DFT results

crystal, space group, functional, result
PbFe₃(P₂O₇)₂, P2₁/c, r2SCAN+U, electron DOS mass mde 9.3 m0; effective conduction band density of states (300 K) 7.1e+20 cm⁻³; CB1–CB2 separation within the CBM spin channel 0.13 eV; valence-band hole effective mass 40 m0; valence-band density-of-states effective mass 15 m0; hole effective density of states (Nv) at 300 K 1.4e+21 cm⁻³
SrP2O6, P21/c, r²SCAN, electron DOS mass mde 0.53 m0; effective conduction band density of states (300 K) 9.6e+18 cm⁻³; E_CB2 − E_CB1 0.31 eV; valence-band hole effective mass 20 m0; valence-band density-of-states effective mass 15 m0; hole effective density of states (Nv) at 300 K 1.4e+21 cm⁻³